crystal & system & functional & remark & log10 of the first-order rate constant for reaction of the adsorbed species, in s⁻¹, at 250 °C \\
\hline
amorphous SiO$_2$ with 4.1 OH per 100 Å² of surface & reaction O-H* + RuO4 → O-RuO3(OH)* at a full inhibitor layer of trimethoxy(propyl)silane (bound by Si(nPr)(OMe)3 + H* → SiC5H13O2* + CH4O; 2.8 per nm²), 1.45 nm² cell, gas at 10 Pa & transition-state theory on rev-vdW-DF2//r2SCAN+rVV10 & not checked against measurements; an unconfirmed saddle; one patch of a glass that a learned potential made; the slab has a lower form; with estimated vibrations & -6.3 \\